Crystal  Space group  System  Functional  Result
YScCuAg  P4mm  -  r2SCAN  principal EFG component Vzz at the Cu site -0.39 ×10²¹ V/m²; EFG asymmetry (Cu) 0.00; magnitude of the Cu quadrupole coupling constant 2.06 MHz; highest ν_NQR(Cu) 1.03 MHz; principal EFG component Vzz at the Ag site -4.04 ×10²¹ V/m²; EFG asymmetry (Ag) 0.00
Mg3PdAg  Cmcm  -  r2SCAN  PDOS(EF) of palladium 4d orbitals per eV per atom of Pd 0.14; PDOS(EF) of silver 4d orbitals per eV per atom of Ag 0.030
BaB2Se6  Cmce  -  r2SCAN shifted to the HSE06 gap  calculated onset–gap separation (E_onset − E_gap) 0.22 eV; direct absorption onset at α = 10 μm⁻¹ 3.39 eV; direct-transition absorption coefficient α(589 nm) 0.00 per μm; limiting efficiency of a 0.5-micrometre-thick solar cell based on the direct absorption spectrum 5.9 %
CsLuP2Se7  C2  -  r2SCAN+rVV10  E_above_hull 0.0 meV/atom; cohesive energy (E_coh) 3.67 eV/atom; density 4.66 g/cm^3
La2Ag4InAl3  P-4m2  -  r2SCAN  bulk elastic modulus 80 GPa
HfTiFe2Ir2Al2  P-4m2  Mössbauer signal from 57Fe nuclei  r2SCAN  isomer shift at Fe nuclei relative to bcc Fe 0.30 mm/s; QS(Fe) -0.04 mm/s; principal EFG component Vzz at the Fe site -0.22 ×10²¹ V/m²; EFG asymmetry (Fe) 0.38
NiMn5O12  C2/m  -  r2SCAN+U+rVV10  E_above_hull 110 meV/atom; density 4.70 g/cm^3
BaBiNbO6  P-31c  -  r2SCAN  bulk elastic modulus 81 GPa
Sr2BiNbO6  Pn-3  -  r2SCAN  density 6.38 g/cm^3
SrLa2Cu2O6  I4/mmm  -  r2SCAN  valence-band hole effective mass within the ab plane 0.40 m₀
CaIrGaAl  C2/m  -  r2SCAN  principal EFG component Vzz at the Ca site -3.93 ×10²¹ V/m²; EFG asymmetry (Ca) 0.69; magnitude of the Ca quadrupole coupling constant 3.88 MHz; highest ν_NQR(Ca) 0.789 MHz; principal EFG component Vzz at the Ga site 9.12 ×10²¹ V/m²; EFG asymmetry (Ga) 0.03
RaMn2Sb2  I4/mmm  -  r2SCAN+rVV10  largest local spin moment inside an integration sphere 4.15 μ_B
NdRhGe  Pnma  -  r2SCAN  σ_abs/V for a small spherical nanoparticle in water at λ = 400–700 nm 14 μm²/μm³; σ_abs/V for a small spherical nanoparticle in water at λ = 700–1350 nm 6.2 μm²/μm³
La2ZnRuO6  R-3  -  HSE06  calculated smallest valence-to-conduction band separation at the same k-point 2.08 eV
Mg2Ga2Se4S  P-3m1  -  r2SCAN+rVV10  ΔHf -1.1 eV/atom
Cr3GeC2  P6_3/mmc  -  r2SCAN  bulk elastic modulus 151 GPa